Simulation summary

Formula	Symmetry	System	Method	Result	experimental value
CuNbO₃	C2/m, #12	-	HSE06, with a core hole	range of the O 1s binding energies over the sites in HSE06 0.11 eV	-
CuMg₂GaSe₄	I4̄2m, #121	-	DFT (r2SCAN)	density 4.31 g/cm³; energy above competing phases 30 meV/atom; cohesive energy 3.53 eV/atom	-
FePt₂	I4/mmm, #139	-	DFT (r2SCAN)	magnetic moment 1.30 μB/atom	-
Mo₂As₃	C2/m, #12	-	DFT (r2SCAN)	resistivity at 300 K of a square wire 8 nm wide in r2SCAN, with any correction for spin-orbit coupling 128.5 μΩ cm; Drude lifetime of the electrons at 300 K in r2SCAN, with any correction for spin-orbit coupling 9.6 fs; phonon-limited resistivity at 77 K by Ziman's formula in r2SCAN, with any correction for spin-orbit coupling 16.84 μΩ cm; plasma energy in r2SCAN, with any correction for spin-orbit coupling 2.06 eV; rise of the phonon-limited resistivity with temperature at 300 K in r2SCAN, with any correction for spin-orbit coupling 0.370 % per K; ratio of the highest to the lowest resistivity by direction 2.68	-
chalcopyrite CuGaTe₂	-	temperature: 300	hybrid DFT (HSE06)	lattice thermal conductivity in its best direction at 300 K by the Boltzmann equation in HSE06 10.26 W/(m K); mean lattice thermal conductivity with one isotope of each element at 300 K by the Boltzmann equation in HSE06 10.09 W/(m K); share of the heat-carrying phonons' scattering that is by four-phonon collisions at 300 K by the Boltzmann equation in HSE06 15.2 %; free path beyond which half of the heat is carried at 300 K by the Boltzmann equation in HSE06 160.5 nm; lattice thermal conductivity along a at 300 K by the Boltzmann equation in HSE06 9.73 W/(m K); lattice thermal conductivity along b at 300 K by the Boltzmann equation in HSE06 9.73 W/(m K)	thermal conductivity 0.064 W/(cm K) (chalcopyrite)
orthorhombic NaTaO₃	Pnma, #62	carriers: electrons	hybrid DFT (HSE06)	least vertical distance from the electrons' band to the next, near its edge, in HSE06, up to 5 eV 0.02 eV	-
InO(OH)	Pmn2₁, #31	(120) face	r²SCAN+rVV10	surface energy 1.24 J/m2	-
HoPt4	Imma	-	DFT (r2SCAN)	resistivity at 300 K 22.2 μΩ cm	-